We ran DFT (r2SCAN) on Ca3WO6 (R3) and found that its theoretical density is 4.99 g/cm3, its energy relative to competing phases is 30 meV per atom and its atomization energy per atom is 6.16 eV per atom.

We ran r2SCAN+rVV10 on scheelite-type TlTcO4 and found that its theoretical density is 5.90 g/cm3, its energy relative to competing phases is -125 meV per atom and its atomization energy per atom is 4.87 eV per atom.

We ran DFT (r2SCAN) on Zr3Tc2Ge3 (Cmcm) and found that its theoretical density is 7.96 g/cm3, its energy relative to competing phases is 174 meV per atom, its atomization energy per atom is 5.79 eV per atom and its total DOS at the Fermi energy is 0.43 per eV per atom.

When ZnV2O6 (Pm) is calculated with DFT (r2SCAN), the theoretical density is 3.76 g/cm3, the energy relative to competing phases is 38 meV per atom and the atomization energy per atom is 5.39 eV per atom. In the lab, ZnV2O6 (C2) shows a density of 4350 kg/m³, or 4.35 g/cm³.

We ran DFT (r2SCAN) on BaZnBe2O4 (P-62c) and found that its theoretical density is 4.90 g/cm3, its energy relative to competing phases is 41 meV per atom and its atomization energy per atom is 5.39 eV per atom.

When AcRu4P12 (Im-3) is calculated with DFT (r2SCAN), the theoretical density is 6.23 g/cm3, the energy relative to competing phases is -8 meV per atom, the atomization energy per atom is 4.84 eV per atom and the total DOS at the Fermi energy is 0.26 per eV per atom.

When Sr2ThS3 (C2/m) is calculated with DFT (PBEsol), the theoretical density is 5.66 g/cm3 and the total DOS at the Fermi energy is 0.48 per eV per atom.

When KAsS2 (Pc) is calculated with rev-vdW-DF2, the theoretical density is 2.59 g/cm3 and the energy relative to competing phases is 27 meV per atom.

When Li2LaSbSe4 (C2) is calculated with DFT (r2SCAN), the theoretical density is 4.80 g/cm3, the energy relative to competing phases is 19 meV per atom and the atomization energy per atom is 3.81 eV per atom.

We ran DFT (r2SCAN) on MoMnRuRh (P4mm) and found that its theoretical density is 10.41 g/cm3, its energy relative to competing phases is 84 meV per atom, its atomization energy per atom is 5.29 eV per atom and its total DOS at the Fermi energy is 0.77 per eV per atom.

When Ac4BiSb3O4 (Cm) is calculated with r2SCAN+rVV10, the theoretical density is 8.29 g/cm3, the energy relative to competing phases is 13 meV per atom and the atomization energy per atom is 5.59 eV per atom.

When MnBe3 (P4/mmm) is calculated with DFT (r2SCAN), the theoretical density is 3.93 g/cm3, the energy relative to competing phases is 72 meV per atom, the atomization energy per atom is 3.77 eV per atom and the total DOS at the Fermi energy is 0.33 per eV per atom.

We ran DFT (r2SCAN) on NaHTe (R3m) and found that its theoretical density is 3.45 g/cm3, its energy relative to competing phases is 94 meV per atom and its atomization energy per atom is 2.38 eV per atom.

When Li2ThN2 (P-3m1) is calculated with r2SCAN+rVV10, the theoretical density is 7.05 g/cm3, the energy relative to competing phases is -110 meV per atom and the atomization energy per atom is 5.08 eV per atom. In experiments on Li2ThN2 (P-3), the density is 6.95 g/cm³ (X-ray density).

We ran DFT (PBEsol) on Lu3ScSb2 (P-4m2) and found that its theoretical density is 9.20 g/cm3 and its total DOS at the Fermi energy is 0.78 per eV per atom.

We ran DFT (r2SCAN) on Cs2ZrS2Cl2 (I4/mmm) and found that its theoretical density is 3.66 g/cm3, its energy relative to competing phases is 44 meV per atom and its atomization energy per atom is 4.23 eV per atom.